Computed values

compound  case  functional  remark  result
planar-constrained hexagonal h-AlN with 16.7% of the cations replaced by Ga and 16.7% by Y  fully relaxed, single Al32Ga8Y8N48 SQS  HSE06 on r²SCAN+rVV10 geometries  this method missed its lab check  calculated VBM–CBM gap (counting any defect levels) 3.2 eV
antipolar orthorhombic (Pbca) HfO2 with Be on 3.12% of the cation sites and compensating vacancies on 1.56% of the O sites  clamped to the polar phase's (111) plane at -2% biaxial strain, in its own lowest orientation, one quasi-random Hf31BeO63 cell  DFT (r2SCAN)  not checked against measurements  calculated VBM–CBM gap (counting any defect levels) 4.2 eV
ZrS2 under SnSSe (Se-Sn-S from the bottom), AbC AcB-stacked bilayer  stacking written from the bottom layer up, anion sites capitalized, lattice mismatch fully accommodated by strain  rev-vdW-DF2 with spin-orbit coupling  not checked against measurements  calculated VBM–CBM gap 0.5 eV
Hf0.5Zr0.5O2 (Pca2₁)  εxx = εyy = -1% referred to the polar phase's (101) plane, this phase's own lowest-energy orientation, one SQS realization, Hf16Zr16O64  HSE06 on r²SCAN+rVV10 geometries  not checked against measurements  calculated VBM–CBM gap 5.7 eV